First-principles data

Calculations on tetragonal Ti₂PbSrO₆ (space group No. 121) with r²SCAN yield a theoretical direct band gap of 2.383 eV. With DFT-LDA, we obtain for monoclinic Mo₂W₂S₅Se₃ (space group No. 6) a theoretical direct band gap of 1.210 eV.